| Formula | Space group | Method | Remark | Formation energy from the elements [eV atom⁻¹] |
|---|---|---|---|---|
| ScAgSe2 | R3m | r²SCAN | - | -1.3 |
| AlSBr | Pmn21 | r2SCAN+D4 | - | -1.4 |
| Al₄NP₃ | P4̄m2 | SevenNet-l3i5+D3(BJ) (machine-learned potential) | - | -0.7 |
| W₂TiMoS₈ | Pmm2 | DFT-LDA | doubtful: it includes the strain energy of another functional's geometry | -1.1 |